DFT results

formula & space group & functional & mean Bader basin volume (Ra) [Å³] & mean Bader basin volume (Te) [Å³] & mean Bader basin volume (S) [Å³] \\
\hline
Ra6Te5S & #12 & r²SCAN+rVV10 & 34.5 & 57.7 & 43.8 \\